## 3C-silicon carbide, chromium atom occupying a silicon lattice site (CrSi), charge +2, no free-carrier scattering, 1e20 defects/cm³
HSE06 (partly with r2SCAN force constants) + T-matrix and Boltzmann transport results
remark: the same calculation in r2SCAN missed its lab check on dopants that give free carriers; the defect's scattering is probably a little low; may not be converged in the phonon mesh; from a small supercell, whose images affect the defect strongly
drop in κ_lat at room temperature: 46 %
thermal resistivity increment ΔW (300 K): 1.6 m K/kW

## alpha-quartz SiO2 (P3221), C on O's site next to Ge on Si's site, charge -2
r2SCAN results
atoms-in-molecules (AIM) charge of one oxygen atom 3.1 Å from the defect's center: -1.48 e
atoms-in-molecules (AIM) charge of one silicon atom 3.2 Å from the defect's center: 3.24 e
atoms-in-molecules (AIM) charge of one oxygen atom 3.3 Å from the defect's center: -1.64 e
QTAIM charge on one O atom 3.8 Å away from the defect center (3rd highest of the 3 different values there): -1.64 e
net Bader charge on a single O atom 3.8 Å from the defect centre, 2nd highest in value among 3 inequivalent sites there: -1.56 e
Bader charge of one O atom 3.8 Å from the defect center (highest of 3 distinct values at that distance): -1.48 e

## monoclinic HfZrO₄ (HZO) (Pc, No. 7), hydrogen–gallium complex (Hᵢ–Ga_Hf), polar orthorhombic phase, Hf and Zr in alternate (001) planes, charge 0
r2SCAN results
atoms-in-molecules (AIM) charge of one oxygen atom 5.1 Å from the defect's center: -1.33 e

## a shorted capacitor of polar (Pca21) HfO2 (001) between W(110) electrodes, 8 cation planes thick, bcc W strained to fit the film, abrupt single-domain model, polarization counted from cubic fluorite
r2SCAN+rVV10 results
remark: the same calculation in HSE06 missed its lab check
electron injection barrier at the electrode from which the polarization points away: 1.95 eV
electron Schottky barrier height with polarization pointing toward the interface: 2.24 eV
hole Schottky barrier height with polarization pointing away from the interface: 3.04 eV
p-type Schottky barrier with polarisation pointing towards the interface: 2.75 eV

## an O vacancy near the interface of amorphous Al2O3 on bixbyite In2O3(001), 5.2 Å into the amorphous Al2O3 from interface 1, total charge 0, reaction: the O vacancy + H2 → 2 H on its cations
HSE06 results
remark: one path at one site in one model; not checked against measurements
IS energy referenced to the separated reactants, neutral site and gas-phase H₂: 0.72 eV
energy at the top of the minimum-energy path relative to the unreacted neutral site and isolated H₂: 1.53 eV
relative energy of the final state (zero: separated neutral site and H₂ gas molecule): -0.73 eV

## amorphous InGaZnO4, Ga atom (bonded to 4 O; 3.23 Å from the defect) at interstitial H (charge -1; as H on metal; nearest metals In at 1.8 Å, Zn at 2.0 Å, Ga at 2.9 Å, Ga at 3.0 Å and Ga at 3.2 Å)
r2SCAN results
remark: not checked against measurements; a learned potential made the glass; usually not the lowest form at this charge; includes a lasting rearrangement of the glass; without the cell's charged background, about 0.2 eV higher per unit of positive charge; with the core hole its sign may differ
initial-state Ga 1s core-level binding energy shift relative to the Ga average in the defect-free film: 0.00 eV
initial-state Ga 1s core-level binding energy shift relative to the same atom in the defect-free structure: -0.21 eV

## isolated neutral Be–O atom pair, lowest electronic state found, relative to the separate atoms
scalar-relativistic r2SCAN results
remark: not checked against measurements
energy relative to the separated atoms at R = 0.05 Å: 6743.2 eV
energy relative to the separated atoms at R = 0.07 Å: 4335.7 eV
energy relative to the separated atoms at R = 0.1 Å: 2626.1 eV
energy relative to the separated atoms at R = 0.125 Å: 1869.8 eV
energy relative to the separated atoms at R = 0.15 Å: 1385.8 eV
energy relative to the separated atoms at R = 0.2 Å: 817.5 eV

## Cl on O's site in amorphous Ga-Zn oxide (Ga:Zn = 1:1), at an O site originally bonded to Ga at 1.84 Å, Ga at 1.89 Å, Zn at 1.91 Å
DD-PBE0 results
remark: a learned potential made the glass; not checked against measurements; one site in one model
incorporation energy of ½Cl₂ into the O vacancy (initial charge 0, final charge +1, Fermi energy at the CBM, negative if exothermic): -0.78 eV
incorporation energy of ½Cl₂ into the O vacancy (initial charge +2, final charge +1, Fermi energy at the CBM, negative if exothermic): -3.21 eV

## loss of one F atom from adsorbed IrF₂ to the Ir(211) surface, leaving IrF* and F*
RPBE//rev-vdW-DF2 results
remark: this method puts whole depositions too far uphill
reaction energy with each species adsorbed separately: -0.89 eV

## Al(N(CH₃)₂)(CH₃O) adsorbed at the (110) face of Al₃Ta with Al termination
rev-vdW-DF2 results
intramolecular Al–O bond length of the adsorbed species: 1.83 Å
intramolecular C–O bond length of the adsorbed species: 1.44 Å

## interstitial Ru in amorphous Ta₃N₅, charge +2, Fermi level at mid-gap, mean over cells' lowest sites
PBEsol on r2SCAN geometries results
remark: not checked against measurements; a learned potential made the glass; the glass settled further in some cells
formation energy with μ_Ru = E(bulk Ru): -0.59 eV
solution energy relative to a free Ru atom: -8.36 eV

## InCl(NH₃) + Cl channel of gas-phase InCl₂(NH₃) dissociation
r2SCAN-D4//ωB97X-D3(BJ) results
remark: not checked against measurements
bond dissociation energy at 0 K: 2.49 eV

## the gas-phase reaction ZnMe(NiPr2) → ZnMe(NHiPr) + propene
ωB97M(2)//PBE0-D3(BJ) results
remark: not checked against measurements
reaction enthalpy change, ΔH_rxn (298 K): 78.7 kJ/mol

## 8-formula-unit anatase TiO₂ cell containing 2 substitutional In_Ti and 2 interstitial Li_i, lowest arrangement found, stress-free, space group P1, the ideal anatase cell's axes a ≤ b
PBEsol on r2SCAN+rVV10 geometries results
remark: not checked against measurements
mean Born effective charge Z*aa of O: -2.75 e
mean O BEC along b: -2.65 e
mean Born effective charge Z*cc of O: -2.51 e
mean Born effective charge Z*aa of Li: 0.95 e
mean Li BEC along b: 0.97 e
mean Born effective charge Z*cc of Li: 0.95 e

## the gas-phase reaction Zr(OMe)4(PH3) → Zr(OMe)4 + PH3
ωB97M-V//PBE0-D3(BJ) results
remark: not checked against measurements
bond dissociation enthalpy, ΔH_298: 11.7 kJ/mol
ΔG_rxn at 298 K and 1 bar: -21 kJ/mol
ΔG_rxn at 500 K and 1 bar: -45 kJ/mol
ΔG_rxn at 700 K and 1 bar: -69 kJ/mol

## Pt_2 cluster on the clean MgO(100) surface, unreacted with the surface
HSE06+D3(BJ)//r2SCAN+rVV10 results
remark: the same calculation in r2SCAN+rVV10 missed its lab check
energy of the heaped or upright form less the flat-lying form: 0.28 eV

## the gas-phase dissociation Sc(OMe)2⁺ → Sc(OMe) + OCH3⁺ (rearranged)
ωB97M-V//ωB97X-D3(BJ) results
remark: not checked against measurements
ΔE_diss(0 K): 5.98 eV

## aqueous conversion of [Sn(NH2OH)(OH)4(H2O)] (distorted octahedral, singlet, ligand bound by 1 amine N, protonated at O on N) to [Sn(NH2OH)(OH)4] (trigonal bipyramidal, singlet, ligand bound by 1 amine N, protonated at O on N), balanced by liquid water; ligand, in any protonation state: hydroxylamine
ωB97M-V/SMD//B3LYP-D4 with no outer waters results
remark: not checked against measurements
ΔG⦵ at 25 °C: 9.0 kJ/mol

## O interstitial in an Pt(111)/amorphous SiO₂/Pt(111) stack, 1.0 Å from the electrode's outer plane at interface 2, 9.9×10¹³ per cm²
LAK results
remark: one site in one model; run without spin; not checked against measurements
defect formation energy for electrons exchanged with the electrode Fermi level, with respect to O₂ molecules: -1.14 eV

## gas-phase dissociation InH3(py) → InH2(py) + H, py: pyridine
CCSD(T)//ωB97X-D3(BJ) results
remark: not checked against measurements
bond dissociation energy at 0 K: 3.15 eV

## N/Ti-terminated TiN(100) with adsorbed CH
rev-vdW-DF2 results
remark: this method missed its lab check
formation energy (reference species: CH₄(g), H₂(g)): 2.41 eV

## single adsorbed ruthenium atom on (111)-oriented rhodium strained 1.5% in biaxial tension
transition-state theory on RPBE with PBEsol's prefactor results
remark: not checked against measurements; functionals disagree on its spin
hop frequency per pathway in the easiest direction at 25 °C: 7.6e+08 s⁻¹
hop frequency per pathway in the easiest direction at 100 °C: 4.3e+09 s⁻¹
hop frequency per pathway in the easiest direction at 250 °C: 3.1e+10 s⁻¹
hop frequency per pathway in the easiest direction at 400 °C: 9.4e+10 s⁻¹

## gaseous SiF(CH3)2(N(CH3)2)
ωB97X-D3(BJ) results
net dipole moment: 1.78 D

## the gas-phase dissociative electron attachment e⁻ + HfFCl2 → HfFCl⁻ + Cl
PBE0-D3(BJ)//ωB97X-D3(BJ) results
remark: not checked against measurements
thermodynamic threshold (T = 0 K): 4.13 eV